{"formula": "gas-phase dissociative ionization e⁻ + Zr(allyl)Cl3 → ZrCl3⁺ + allyl + 2 e⁻", "xc": "PBE0-D3(BJ)//ωB97X-D3(BJ)", "remark": "not checked against measurements", "thermodynamic energy threshold E_thr at 0 K [eV]": 10.49}
{"formula": "gas-phase dissociative ionization e⁻ + OEt → MeCHO⁺ + H + 2 e⁻", "case": "parent molecule: ethoxyl radical", "xc": "B2GP-PLYP-D3(BJ)//ωB97X-D3(BJ)", "remark": "not checked against measurements; a structure keeps a stray imaginary mode", "thermodynamic energy threshold E_thr at 0 K [eV]": 10.79}